DFT results

| formula | case | functional | remark | log₁₀ of the rate coefficient in cm³ molecule⁻¹ s⁻¹ at 100 °C in the high-pressure limit | log₁₀ of the rate coefficient in cm³ molecule⁻¹ s⁻¹ at 200 °C in the high-pressure limit | log₁₀ of the rate coefficient in cm³ molecule⁻¹ s⁻¹ at 300 °C in the high-pressure limit | log₁₀ of the rate coefficient in cm³ molecule⁻¹ s⁻¹ at 400 °C in the high-pressure limit |
|---|---|---|---|---|---|---|---|
| the gas-phase reaction Hf(MeCp)2(CH3)2 + SiH3NHSiH3 → Hf(N(SiH3)2)(MeCp)(CH3)2 + MeCpH | second reactant: a molecular model of an imide bridge; surface modeled: silicon nitride; MeCpH: 1-methylcyclopentadiene | transition-state theory with Eckart tunneling on PW6B95-D3(BJ)//ωB97X-D3(BJ) | not checked against measurements | -34.1 | -30.4 | -28.0 | -26.2 |
| gas-phase reaction Hf(CH3O)(MeCp)2(CH3) + Si(NH2)4 → Hf(NHSi(NH2)3)(MeCp)2(CH3) + CH3OH | second reactant: a molecular model of an amino group; surface modeled: silicon nitride | transition-state theory with Eckart tunneling on PBE0-D3(BJ)//ωB97X-D3(BJ) | not checked against measurements | -24.7 | -23.0 | -21.9 | -21.1 |
| gas-phase silylation reaction TiCl4 + SiH2Cl2 → Ti(SiHCl2)Cl3 + HCl | - | transition-state theory with Eckart tunneling on PBE0-D3(BJ)//ωB97X-D3(BJ) | not checked against measurements | -38.3 | -33.2 | -29.8 | -27.4 |
| gas-phase reaction of Ni(CO)3 with SiH2Cl2 giving the oxidative-addition product Ni(SiH2Cl)Cl(CO)3 | - | transition-state theory with Eckart tunneling on PW6B95-D3(BJ)//ωB97X-D3(BJ) | the same calculation in ωB97M-V missed its lab check on rates; may be far slower at low pressure | -30.0 | -26.8 | -24.7 | -23.2 |